{"compound": "gas-phase ion-pair formation e⁻ + Zr(SMe)4 → Zr(SMe)3⁺ (rearranged) + SMe⁻ + e⁻", "method": "r2SCAN-D4//ωB97X-D3(BJ)", "remark": "not checked against measurements", "thermochemical onset at 0 K [eV]": 8.12}
{"compound": "reaction Ru(Cp)* → Ru* + (Cp)* on Ru(10-11)", "method": "harmonic transition-state theory on rev-vdW-DF2", "remark": "this method missed its lab check on barriers; the saddle has no imaginary mode on a rigid slab; the barrier may be too low, as DFT didn't follow the whole path; DFT didn't follow the whole path", "log10 k_fwd (s⁻¹) at 200 °C": 4.6, "log10 k_fwd (s⁻¹) at 300 °C": 5.9, "log10 k_fwd (s⁻¹) at 400 °C": 6.8, "log10 of the reverse rate coefficient in s⁻¹ per surface site at 300 °C, for unit coverages of the reacting species": 4.3}
{"compound": "amorphous InGaZnO4", "system": "O atom (bonded to 2 In and 1 Ga; to 2 In and 1 Zn without the defect; 2.69 Å from the defect) at interstitial H (charge -1; as a hydroxyl; nearest metals Ga at 2.3 Å, In at 2.4 Å, Ga at 2.4 Å, Ga at 2.6 Å and In at 3.0 Å)", "method": "r²SCAN", "remark": "such values missed their lab check; a learned potential made the glass; metals trap two of the electrons, and in HSE06 such forms are almost never as stable as charge +1; includes a lasting rearrangement of the glass", "¹⁷O QCC (C_Q) [MHz]": 3.26, "electric field gradient asymmetry parameter": 0.89}
{"compound": "Cl on an outer site of N in free-standing monolayer MoSi2N4", "method": "r2SCAN+rVV10", "remark": "such values missed their lab check", "charge-state transition level (-1/0) referenced to the VBM [eV]": 1.43, "charge-state transition level (-1/0) under the CBM [eV]": 0.47, "absolute (0/-1) transition level (vacuum level = 0) [eV]": -4.04}